Compound; Symmetry; Theory; Largest screened d-shell local moment in the paramagnetic phase [μB]; Largest instantaneous d-shell moment m_inst [μB]; Quasiparticle mass enhancement
CrCo3; P63/mmc; PBEsol+DMFT; 0.246; 2.044; 1.526